Relaxed structures from a DFT study of the ligand transfer F* + SiI(CH3)3 → I* + SiF(CH3)3, which hands I to the added Al atom (originally bonded to 5 F) on α-AlF3(01-12) with one added AlF3 unit

They can include metastable forms and reference structures, such as a clean host or a free molecule. Learned potentials proposed many of the starting structures, and made any amorphous part.

A molecule (3 C, 9 H, 1 I and 1 Si atoms), relaxed in r2SCAN+rVV10:
14
pbc="F F F"
Si 0.238 -0.037 0.294
I 1.791 -0.28 2.215
C -0.48 -1.718 -0.059
H -1.027 -2.102 0.802
H -1.173 -1.656 -0.903
H 0.3 -2.436 -0.313
C -1.084 1.174 0.794
H -1.793 1.312 -0.028
H -1.638 0.818 1.664
H -0.656 2.147 1.04
C 1.23 0.596 -1.148
H 2.027 -0.098 -1.415
H 0.581 0.72 -2.02
H 1.683 1.562 -0.922

A slab (49 Al, 3 C, 147 F, 9 H, 1 I and 1 Si atoms), relaxed in r2SCAN+rVV10 with the first 56 atoms held:
210
Lattice="13.872 0 0 0.5614 13.8607 0 0 0 30" pbc="T T F"
F 6.68 0.451 6
F 13.616 0.451 6.001
F 3.353 3.916 6
F 10.285 3.914 6.001
F 6.958 7.379 6.001
F 13.898 7.383 6
F 3.633 10.847 6
F 10.57 10.849 6
F 1.965 0.369 7.363
F 8.901 0.369 7.363
F 3.991 1.794 7.396
F 10.927 1.794 7.397
F 5.574 3.834 7.363
F 12.509 3.834 7.362
F 0.663 5.26 7.395
F 7.6 5.259 7.396
F 2.246 7.3 7.363
F 9.181 7.299 7.362
F 4.272 8.725 7.396
F 11.207 8.725 7.395
F 5.854 10.765 7.363
F 12.791 10.765 7.363
F 0.944 12.19 7.396
F 7.88 12.19 7.396
Al 0.153 0.141 7.579
Al 7.089 0.141 7.579
Al 3.762 3.606 7.579
Al 10.697 3.606 7.58
Al 0.434 7.072 7.579
Al 7.37 7.071 7.579
Al 4.042 10.536 7.579
Al 10.978 10.537 7.579
Al 3.605 0.18 7.966
Al 10.541 0.18 7.967
Al 0.277 3.646 7.966
Al 7.214 3.645 7.967
Al 3.886 7.111 7.966
Al 10.822 7.111 7.965
Al 0.559 10.576 7.966
Al 7.494 10.576 7.966
F 6.93 1.913 8.076
F 13.866 1.913 8.076
F 2.002 3.298 8.083
F 8.938 3.297 8.086
F 3.603 5.378 8.076
F 10.539 5.378 8.075
F 5.611 6.763 8.085
F 12.546 6.763 8.082
F 7.211 8.843 8.075
F 14.147 8.843 8.077
F 2.283 10.227 8.084
F 9.219 10.228 8.083
F 3.883 12.308 8.076
F 10.819 12.308 8.077
F 5.891 13.693 8.084
F 12.827 13.693 8.084
F 11.033 3.35 9.42
F 7.745 6.804 9.424
F 0.793 6.853 9.446
F 4.421 10.251 9.417
F 11.35 10.276 9.43
F 8.043 13.735 9.424
F 1.08 13.767 9.45
F 4.103 3.344 9.453
F 3.294 0.621 9.603
F 10.249 0.603 9.624
F 6.947 4.064 9.625
F 13.87 4.052 9.598
F 3.568 7.526 9.614
F 10.517 7.543 9.614
F 14.117 10.941 9.626
F 7.179 10.998 9.617
F 5.477 0.592 10.848
F 4.567 12.386 10.832
F 12.405 0.614 10.941
F 7.649 2.011 10.909
F 4.278 5.462 10.882
F 11.2 5.493 10.893
F 5.727 7.519 10.872
F 12.666 7.578 10.947
F 7.871 8.946 10.892
F 2.406 10.97 10.879
F 9.337 11.002 10.888
F 11.497 12.416 10.893
F 0.686 2.007 11.009
F 2.131 4.045 11.033
F 9.072 4.091 10.973
F 0.946 8.929 11.012
Al 7.224 0.276 11.142
Al 10.811 3.743 11.147
Al 7.474 7.202 11.139
Al 4.155 10.655 11.132
Al 11.093 10.681 11.147
Al 0.286 0.253 11.209
Al 3.905 3.723 11.205
Al 0.542 7.2 11.211
Al 3.761 0.256 11.302
Al 0.377 3.756 11.311
Al 4.012 7.188 11.345
Al 10.947 7.228 11.349
Al 10.689 0.286 11.368
Al 7.357 3.738 11.381
Al 0.69 10.666 11.377
Al 7.625 10.675 11.355
F 12.506 3.366 11.486
F 13.96 5.514 11.497
F 3.516 2.004 11.642
F 10.4 2.046 11.629
F 5.635 3.357 11.568
F 7.085 5.503 11.627
F 2.269 6.847 11.608
F 9.191 6.89 11.605
F 3.772 8.958 11.612
F 10.676 8.99 11.618
F 5.872 10.349 11.618
F 12.8 10.347 11.636
F 7.38 12.44 11.621
F 14.301 12.407 11.569
F 2.588 13.766 11.585
F 9.494 13.803 11.623
F 6.895 0.738 12.891
F 3.819 4.185 12.941
F 10.679 4.202 12.926
F 7.155 7.662 12.877
F 3.85 11.132 12.876
F 10.773 11.156 12.887
F 0.034 0.516 12.967
F 14.164 7.457 13.016
F 4.793 13.747 12.992
F 11.066 0.006 13.091
F 7.698 3.486 13.126
F 0.432 3.733 13.051
F 4.397 6.928 13.062
F 11.307 6.973 13.071
F 7.994 10.402 13.086
F 1.092 10.479 13.102
F 2.204 0.643 14.244
F 4.355 2.04 14.308
F 9.061 0.635 14.427
F 11.234 2.162 14.388
F 9.289 7.62 14.383
F 4.525 9.046 14.389
F 11.469 9.11 14.447
F 12.928 11.099 14.443
F 8.137 12.537 14.423
Al 7.323 0.414 14.535
F 2.24 3.338 14.498
F 7.877 5.608 14.479
Al 7.555 7.341 14.525
F 2.372 7.535 14.453
Al 4.239 10.775 14.522
Al 11.19 10.85 14.535
F 5.981 11.016 14.465
Al 10.918 3.881 14.61
F 5.732 4.068 14.64
F 1.3 12.515 14.599
Al 3.922 0.341 14.723
Al 0.445 0.391 14.729
F 13.883 2.105 14.728
Al 3.981 3.783 14.695
Al 0.538 3.77 14.84
F 0.883 5.508 14.769
Al 0.638 7.304 14.775
Al 10.85 0.413 14.917
Al 4.13 7.279 14.883
Al 11.034 7.364 14.879
Al 7.758 10.783 14.924
Al 7.492 3.854 14.995
F 0.44 9.031 15.035
Al 0.818 10.795 14.954
F 5.673 0.068 15.129
F 12.612 0.052 15.15
F 9.296 3.513 15.117
F 12.628 4.138 15.053
F 3.746 5.502 15.099
F 10.67 5.566 15.077
F 5.933 6.979 15.074
F 12.791 7.004 15.107
F 9.557 10.493 15.102
F 4.126 12.462 15.118
F 7.191 2.033 15.195
F 7.422 8.984 15.155
F 2.639 10.453 15.15
F 11.035 12.481 15.17
F 1.086 0.823 16.411
F 3.51 0.855 16.384
F 3.608 3.277 16.418
F 10.538 0.896 16.484
F 3.941 7.73 16.481
F 10.723 7.732 16.485
F 7.493 11.218 16.51
F 1.035 3.395 16.55
F 7.347 4.259 16.603
F 0.506 11.084 16.565
Al 2.299 2.099 16.957
H 11.617 5.522 17.299
I 1.203 7.077 17.605
H 12.718 4.223 17.859
C 12.108 5.076 18.162
F 2.309 2.087 18.59
H 11.675 8.283 18.554
H 11.327 4.709 18.835
Si 13.107 6.353 19.062
C 12.153 7.889 19.451
H 12.791 8.659 19.887
H 0.737 4.774 20.234
H 11.367 7.647 20.173
C 14 5.633 20.521
H 0.774 6.368 21.004
H 13.265 5.296 21.258

A slab (49 Al, 3 C, 147 F, 9 H, 1 I and 1 Si atoms), relaxed in r2SCAN+rVV10 with the first 56 atoms held:
210
Lattice="13.872 0 0 0.5614 13.8607 0 0 0 30" pbc="T T F"
F 6.68 0.451 6
F 13.616 0.451 6.001
F 3.353 3.916 6
F 10.285 3.914 6.001
F 6.958 7.379 6.001
F 13.898 7.383 6
F 3.633 10.847 6
F 10.57 10.849 6
F 1.965 0.369 7.363
F 8.901 0.369 7.363
F 3.991 1.794 7.396
F 10.927 1.794 7.397
F 5.574 3.834 7.363
F 12.509 3.834 7.362
F 0.663 5.26 7.395
F 7.6 5.259 7.396
F 2.246 7.3 7.363
F 9.181 7.299 7.362
F 4.272 8.725 7.396
F 11.207 8.725 7.395
F 5.854 10.765 7.363
F 12.791 10.765 7.363
F 0.944 12.19 7.396
F 7.88 12.19 7.396
Al 0.153 0.141 7.579
Al 7.089 0.141 7.579
Al 3.762 3.606 7.579
Al 10.697 3.606 7.58
Al 0.434 7.072 7.579
Al 7.37 7.071 7.579
Al 4.042 10.536 7.579
Al 10.978 10.537 7.579
Al 3.605 0.18 7.966
Al 10.541 0.18 7.967
Al 0.277 3.646 7.966
Al 7.214 3.645 7.967
Al 3.886 7.111 7.966
Al 10.822 7.111 7.965
Al 0.559 10.576 7.966
Al 7.494 10.576 7.966
F 6.93 1.913 8.076
F 13.866 1.913 8.076
F 2.002 3.298 8.083
F 8.938 3.297 8.086
F 3.603 5.378 8.076
F 10.539 5.378 8.075
F 5.611 6.763 8.085
F 12.546 6.763 8.082
F 7.211 8.843 8.075
F 14.147 8.843 8.077
F 2.283 10.227 8.084
F 9.219 10.228 8.083
F 3.883 12.308 8.076
F 10.819 12.308 8.077
F 5.891 13.693 8.084
F 12.827 13.693 8.084
F 4.111 3.343 9.443
F 0.813 6.84 9.405
F 7.741 6.809 9.427
F 4.416 10.252 9.42
F 11.351 10.274 9.427
F 8.04 13.735 9.424
F 11.028 3.369 9.464
F 1.081 13.769 9.454
F 3.289 0.619 9.602
F 10.25 0.6 9.625
F 13.848 4.036 9.597
F 6.964 4.067 9.626
F 3.563 7.532 9.613
F 10.499 7.524 9.615
F 7.178 10.995 9.618
F 14.117 10.956 9.624
F 5.472 0.591 10.846
F 4.562 12.387 10.834
F 12.407 0.608 10.935
F 7.646 2.01 10.91
F 4.272 5.469 10.883
F 11.199 5.488 10.946
F 5.722 7.527 10.87
F 12.652 7.581 10.887
F 7.867 8.947 10.9
F 2.403 10.97 10.893
F 9.336 11.001 10.89
F 11.5 12.411 10.895
F 0.69 2.013 11.033
F 2.136 4.057 10.974
F 9.078 4.088 11.034
F 0.948 8.937 10.954
Al 7.222 0.277 11.143
Al 0.532 7.212 11.125
Al 7.467 7.202 11.144
Al 4.154 10.657 11.134
Al 11.092 10.677 11.143
Al 0.283 0.253 11.213
Al 3.901 3.725 11.194
Al 10.822 3.74 11.232
Al 3.757 0.259 11.302
Al 0.389 3.769 11.305
Al 4.009 7.191 11.342
Al 10.69 0.284 11.37
Al 7.355 3.739 11.385
Al 10.937 7.223 11.351
Al 0.687 10.664 11.378
Al 7.623 10.676 11.357
F 13.955 5.538 11.451
F 3.506 2.007 11.635
F 5.625 3.36 11.55
F 12.535 3.375 11.55
F 7.073 5.507 11.624
F 2.252 6.861 11.593
F 9.181 6.897 11.616
F 3.766 8.96 11.616
F 10.675 8.986 11.608
F 12.802 10.336 11.631
F 5.869 10.351 11.621
F 7.377 12.439 11.619
F 14.305 12.401 11.586
F 2.583 13.766 11.588
F 9.493 13.799 11.621
F 10.412 2.034 11.651
F 6.881 0.729 12.889
F 3.798 4.175 12.934
F 14.103 7.522 12.909
F 7.142 7.665 12.887
F 3.843 11.132 12.879
F 10.786 11.141 12.885
F 13.888 0.508 12.968
F 0.582 3.854 13.032
F 10.709 4.15 13.024
F 4.782 13.75 12.992
F 11.076 0.005 13.091
F 7.637 3.478 13.125
F 4.406 6.932 13.058
F 11.298 6.982 13.072
F 1.063 10.425 13.119
F 7.996 10.409 13.088
F 2.191 0.634 14.242
F 4.353 2.041 14.308
F 2.353 7.534 14.323
F 9.049 0.639 14.384
F 9.27 7.616 14.444
F 4.513 9.051 14.413
F 11.45 9.088 14.418
F 5.977 11.025 14.448
F 8.136 12.536 14.447
Al 7.315 0.416 14.534
F 11.238 2.141 14.487
F 2.254 3.331 14.532
F 7.829 5.616 14.477
Al 7.528 7.343 14.539
Al 4.239 10.785 14.524
Al 11.181 10.823 14.535
F 12.932 11.025 14.494
F 5.719 4.079 14.65
Al 0.63 7.324 14.578
F 1.261 12.517 14.608
Al 3.911 0.345 14.724
Al 0.425 0.412 14.727
F 13.897 2.148 14.672
Al 3.985 3.783 14.696
Al 0.559 3.813 14.823
Al 10.942 3.874 14.787
F 12.706 4.261 14.822
Al 10.827 0.399 14.914
F 0.948 5.595 14.932
Al 4.098 7.281 14.877
Al 11.031 7.353 14.888
Al 7.75 10.785 14.928
F 9.242 3.51 15.036
Al 7.48 3.851 14.989
Al 0.825 10.785 14.985
F 5.661 0.063 15.126
F 3.727 5.505 15.075
F 10.665 5.599 15.109
F 5.898 7.01 15.118
F 12.836 7.028 15.051
F 2.637 10.466 15.147
F 9.548 10.482 15.111
F 4.119 12.466 15.124
F 11.042 12.457 15.13
F 12.6 0.079 15.178
F 7.168 2.025 15.202
F 0.522 8.961 15.16
F 7.398 8.991 15.151
F 1.06 0.865 16.398
F 3.486 0.87 16.38
F 3.617 3.292 16.431
F 10.413 0.74 16.498
F 1.025 3.433 16.542
F 3.74 7.702 16.451
F 10.825 7.758 16.503
F 7.461 11.198 16.515
F 7.344 4.251 16.602
F 0.53 11.07 16.597
Al 2.285 2.128 16.947
H 12.986 6.936 17.385
I 11.307 3.396 17.632
H 0.399 5.69 17.561
C 13.524 6.293 18.079
F 2.274 2.116 18.581
H 10.411 6.778 18.819
H 14.056 6.936 18.788
Si 12.325 5.26 19.05
C 10.891 6.262 19.652
H 13.977 3.649 19.938
H 10.149 5.647 20.163
C 13.182 4.266 20.362
H 11.252 7.019 20.354
H 12.49 3.614 20.896
H 13.635 4.948 21.088

A slab (49 Al, 146 F and 1 I atoms), relaxed in r2SCAN+rVV10 with the first 56 atoms held:
196
Lattice="13.872 0 0 0.5614 13.8607 0 0 0 30" pbc="T T F"
F 6.68 0.451 6
F 13.616 0.451 6.001
F 3.353 3.916 6
F 10.285 3.914 6.001
F 6.958 7.379 6.001
F 13.898 7.383 6
F 3.633 10.847 6
F 10.57 10.849 6
F 1.965 0.369 7.363
F 8.901 0.369 7.363
F 3.991 1.794 7.396
F 10.927 1.794 7.397
F 5.574 3.834 7.363
F 12.509 3.834 7.362
F 0.663 5.26 7.395
F 7.6 5.259 7.396
F 2.246 7.3 7.363
F 9.181 7.299 7.362
F 4.272 8.725 7.396
F 11.207 8.725 7.395
F 5.854 10.765 7.363
F 12.791 10.765 7.363
F 0.944 12.19 7.396
F 7.88 12.19 7.396
Al 0.153 0.141 7.579
Al 7.089 0.141 7.579
Al 3.762 3.606 7.579
Al 10.697 3.606 7.58
Al 0.434 7.072 7.579
Al 7.37 7.071 7.579
Al 4.042 10.536 7.579
Al 10.978 10.537 7.579
Al 3.605 0.18 7.966
Al 10.541 0.18 7.967
Al 0.277 3.646 7.966
Al 7.214 3.645 7.967
Al 3.886 7.111 7.966
Al 10.822 7.111 7.965
Al 0.559 10.576 7.966
Al 7.494 10.576 7.966
F 6.93 1.913 8.076
F 13.866 1.913 8.076
F 2.002 3.298 8.083
F 8.938 3.297 8.086
F 3.603 5.378 8.076
F 10.539 5.378 8.075
F 5.611 6.763 8.085
F 12.546 6.763 8.082
F 7.211 8.843 8.075
F 14.147 8.843 8.077
F 2.283 10.227 8.084
F 9.219 10.228 8.083
F 3.883 12.308 8.076
F 10.819 12.308 8.077
F 5.891 13.693 8.084
F 12.827 13.693 8.084
F 11.08 3.347 9.427
F 0.807 6.799 9.423
F 7.75 6.809 9.424
F 4.417 10.255 9.418
F 11.349 10.273 9.425
F 8.037 13.736 9.417
F 4.133 3.355 9.453
F 1.061 13.757 9.474
F 3.284 0.62 9.601
F 10.259 0.614 9.621
F 6.912 4.073 9.617
F 13.813 4.089 9.59
F 3.569 7.514 9.619
F 10.512 7.534 9.616
F 7.176 10.999 9.614
F 14.118 10.983 9.62
F 5.465 0.603 10.843
F 4.563 12.396 10.83
F 0.673 2.013 10.909
F 7.617 2.023 10.875
F 2.137 4.06 10.886
F 9.08 4.086 10.893
F 4.272 5.469 10.944
F 11.218 5.49 10.89
F 5.732 7.525 10.869
F 12.671 7.529 10.895
F 0.934 8.927 10.902
F 7.878 8.951 10.887
F 2.404 10.979 10.878
F 9.338 10.999 10.879
F 11.493 12.418 10.886
F 12.404 0.612 10.976
Al 7.211 0.284 11.133
Al 10.822 3.748 11.144
Al 0.551 7.199 11.14
Al 7.483 7.211 11.14
Al 4.154 10.669 11.133
Al 11.092 10.683 11.143
Al 3.891 3.728 11.208
Al 0.281 0.268 11.26
Al 3.751 0.264 11.304
Al 0.414 3.741 11.261
Al 10.681 0.288 11.364
Al 7.361 3.749 11.352
Al 4.022 7.208 11.355
Al 10.952 7.221 11.354
Al 0.689 10.667 11.362
Al 7.624 10.683 11.352
F 3.499 2.017 11.618
F 10.422 2.061 11.62
F 5.617 3.407 11.624
F 12.547 3.424 11.602
F 7.101 5.513 11.614
F 14.034 5.493 11.588
F 2.264 6.879 11.614
F 9.201 6.891 11.615
F 3.769 8.971 11.609
F 10.699 8.98 11.614
F 12.802 10.343 11.609
F 5.871 10.353 11.611
F 7.375 12.447 11.607
F 14.312 12.415 11.641
F 2.581 13.782 11.6
F 9.485 13.821 11.596
F 6.908 0.746 12.872
F 10.599 4.232 12.901
F 14.104 7.555 12.911
F 7.165 7.682 12.874
F 3.849 11.147 12.872
F 10.769 11.141 12.879
F 0.077 0.711 13.007
F 0.8 3.533 12.989
F 3.578 4.134 12.97
F 4.77 13.782 12.992
F 11.012 0.01 13.08
F 7.807 3.485 13.055
F 4.416 6.965 13.07
F 11.337 6.962 13.081
F 1.082 10.317 13.061
F 7.999 10.422 13.076
F 2.206 0.698 14.287
F 4.28 2.096 14.287
F 5.776 4.144 14.298
F 1.235 12.461 14.283
F 11.23 2.185 14.375
F 7.894 5.637 14.4
F 2.356 7.493 14.39
F 9.315 7.605 14.412
F 4.512 9.08 14.41
F 11.46 9.094 14.449
F 5.978 11.04 14.438
F 12.925 11.031 14.362
F 8.136 12.559 14.423
Al 7.312 0.44 14.533
F 9.05 0.656 14.454
Al 7.571 7.365 14.525
Al 4.236 10.822 14.528
Al 11.19 10.842 14.533
Al 10.904 3.887 14.564
Al 0.627 7.359 14.576
Al 3.886 0.38 14.736
Al 0.599 3.778 14.68
Al 4.071 3.843 14.693
F 12.707 4.139 14.737
Al 0.476 0.314 14.827
F 0.861 5.553 14.794
Al 10.843 0.412 14.916
Al 7.481 3.89 14.885
Al 4.147 7.325 14.899
Al 11.057 7.362 14.916
Al 0.821 10.822 14.891
Al 7.756 10.812 14.92
F 12.585 0.09 15.032
F 5.659 0.103 15.066
F 7.153 2.096 15.088
F 0.222 2.17 15.142
F 2.283 3.565 15.122
F 9.284 3.565 15.116
F 10.772 5.546 15.12
F 3.836 5.551 15.088
F 5.951 7.034 15.107
F 12.862 7.044 15.123
F 0.527 8.991 15.139
F 7.443 9.009 15.131
F 2.629 10.497 15.124
F 9.554 10.508 15.096
F 4.123 12.499 15.123
F 11.058 12.472 15.161
F 0.973 0.09 16.399
F 3.695 0.904 16.435
F 4.439 3.41 16.405
F 10.555 0.913 16.475
F 7.177 4.325 16.46
F 3.81 7.747 16.473
F 10.769 7.723 16.512
F 0.454 11.164 16.468
F 7.459 11.224 16.501
Al 4.459 2.058 17.546
F 6.002 1.505 17.63
I 3.019 2.566 19.446

A slab (49 Al, 3 C, 147 F, 9 H, 1 I and 1 Si atoms), relaxed in r2SCAN+rVV10 with the first 56 atoms held:
210
Lattice="13.872 0 0 0.5614 13.8607 0 0 0 30" pbc="T T F"
F 6.68 0.451 6
F 13.616 0.451 6.001
F 3.353 3.916 6
F 10.285 3.914 6.001
F 6.958 7.379 6.001
F 13.898 7.383 6
F 3.633 10.847 6
F 10.57 10.849 6
F 1.965 0.369 7.363
F 8.901 0.369 7.363
F 3.991 1.794 7.396
F 10.927 1.794 7.397
F 5.574 3.834 7.363
F 12.509 3.834 7.362
F 0.663 5.26 7.395
F 7.6 5.259 7.396
F 2.246 7.3 7.363
F 9.181 7.299 7.362
F 4.272 8.725 7.396
F 11.207 8.725 7.395
F 5.854 10.765 7.363
F 12.791 10.765 7.363
F 0.944 12.19 7.396
F 7.88 12.19 7.396
Al 0.153 0.141 7.579
Al 7.089 0.141 7.579
Al 3.762 3.606 7.579
Al 10.697 3.606 7.58
Al 0.434 7.072 7.579
Al 7.37 7.071 7.579
Al 4.042 10.536 7.579
Al 10.978 10.537 7.579
Al 3.605 0.18 7.966
Al 10.541 0.18 7.967
Al 0.277 3.646 7.966
Al 7.214 3.645 7.967
Al 3.886 7.111 7.966
Al 10.822 7.111 7.965
Al 0.559 10.576 7.966
Al 7.494 10.576 7.966
F 6.93 1.913 8.076
F 13.866 1.913 8.076
F 2.002 3.298 8.083
F 8.938 3.297 8.086
F 3.603 5.378 8.076
F 10.539 5.378 8.075
F 5.611 6.763 8.085
F 12.546 6.763 8.082
F 7.211 8.843 8.075
F 14.147 8.843 8.077
F 2.283 10.227 8.084
F 9.219 10.228 8.083
F 3.883 12.308 8.076
F 10.819 12.308 8.077
F 5.891 13.693 8.084
F 12.827 13.693 8.084
F 11.076 3.347 9.422
F 0.806 6.811 9.426
F 7.756 6.8 9.423
F 4.402 10.269 9.433
F 11.341 10.274 9.42
F 8.034 13.728 9.418
F 1.075 13.755 9.448
F 4.12 3.354 9.454
F 3.269 0.597 9.602
F 10.225 0.612 9.613
F 6.899 4.067 9.616
F 13.851 4.068 9.619
F 3.574 7.497 9.62
F 10.511 7.543 9.615
F 7.217 11.002 9.617
F 14.145 11.014 9.608
F 5.454 0.585 10.826
F 12.383 0.612 10.91
F 0.661 2.023 10.925
F 7.605 2.007 10.886
F 2.132 4.073 10.941
F 9.06 4.068 10.866
F 11.211 5.495 10.88
F 5.745 7.506 10.87
F 12.674 7.55 10.891
F 0.961 8.949 10.874
F 7.921 8.937 10.884
F 9.363 11.014 10.929
F 4.559 12.387 10.888
F 11.486 12.422 10.88
F 4.274 5.453 10.952
F 2.417 10.983 10.981
Al 7.194 0.269 11.132
Al 10.81 3.754 11.136
Al 0.556 7.217 11.147
Al 7.494 7.201 11.139
Al 11.107 10.679 11.14
Al 0.265 0.283 11.193
Al 3.879 3.718 11.214
Al 4.187 10.64 11.175
Al 3.736 0.262 11.306
Al 10.665 0.296 11.345
Al 7.351 3.737 11.349
Al 10.96 7.222 11.35
Al 0.687 10.678 11.334
Al 0.408 3.759 11.36
Al 4.028 7.185 11.356
Al 7.649 10.666 11.356
F 12.81 10.326 11.543
F 3.485 2.011 11.601
F 10.411 2.06 11.609
F 5.613 3.391 11.616
F 12.52 3.439 11.611
F 7.11 5.501 11.624
F 14.016 5.53 11.611
F 2.265 6.881 11.624
F 9.211 6.882 11.62
F 3.778 8.936 11.595
F 10.698 8.984 11.624
F 5.921 10.295 11.569
F 7.374 12.431 11.62
F 14.295 12.43 11.609
F 2.555 13.792 11.608
F 9.469 13.82 11.608
F 6.849 0.731 12.879
F 13.843 0.713 12.931
F 10.481 4.235 12.872
F 7.181 7.674 12.877
F 14.124 7.711 12.895
F 4.021 11.001 12.908
F 10.938 11.148 12.91
F 4.209 0.038 13.001
F 3.625 4.065 12.989
F 11.01 0.036 13.064
F 0.771 3.538 13.075
F 7.761 3.453 13.07
F 4.433 6.93 13.067
F 11.354 6.95 13.075
F 0.869 10.36 13.081
F 8.05 10.406 13.081
F 2.119 0.725 14.274
F 1.156 12.504 14.267
F 8.998 0.676 14.401
F 11.171 2.184 14.421
F 5.741 4.08 14.374
F 12.623 4.179 14.407
F 7.896 5.609 14.409
F 0.939 5.665 14.442
F 2.409 7.63 14.409
F 9.34 7.592 14.42
F 4.677 8.997 14.422
F 11.547 9.102 14.375
F 6.071 11.083 14.442
F 8.15 12.555 14.441
Al 7.255 0.415 14.527
Al 10.891 3.92 14.521
Al 7.595 7.346 14.521
Al 0.675 7.4 14.543
F 4.225 2.048 14.578
Al 11.234 10.825 14.582
Al 0.364 0.429 14.652
Al 4 3.838 14.734
Al 4.349 10.719 14.657
Al 3.811 0.33 14.761
F 2.619 10.323 14.79
F 3.92 12.462 14.774
Al 10.768 0.434 14.889
Al 0.516 3.905 14.896
Al 7.468 3.864 14.889
Al 4.181 7.309 14.891
Al 11.111 7.359 14.896
Al 0.924 10.815 14.864
Al 7.804 10.79 14.922
F 12.983 11.04 14.922
F 12.531 0.091 15.043
F 5.599 0.053 15.135
F 0.149 2.142 15.065
F 2.281 3.555 15.098
F 9.269 3.574 15.11
F 3.807 5.564 15.064
F 10.764 5.567 15.146
F 5.99 6.973 15.129
F 12.912 7.076 15.107
F 7.461 8.99 15.142
F 9.605 10.453 15.085
F 11.012 12.483 15.106
F 7.121 2.05 15.156
F 0.56 9.043 15.262
F 0.857 0.047 16.332
F 3.289 0.206 16.497
F 10.453 0.819 16.481
F 4.406 3.569 16.511
F 0.221 4.334 16.488
F 7.197 4.274 16.49
F 3.868 7.675 16.494
F 10.838 7.819 16.475
F 7.625 11.199 16.527
F 1.321 11.483 16.507
Al 2.558 12.799 17.143
I 4.403 10.908 17.395
H 1.926 3.818 18.105
H 5.285 1.289 18.216
H 6.586 2.507 18.249
Si 4.384 3.577 18.232
H 4.256 6.037 18.208
H 5.927 5.461 18.318
H 2.392 2.129 18.362
C 5.597 2.249 18.634
C 2.632 3.162 18.622
C 4.907 5.286 18.661
F 2.278 13.178 18.715
H 5.677 2.12 19.716
H 2.457 3.272 19.695
H 4.88 5.427 19.744
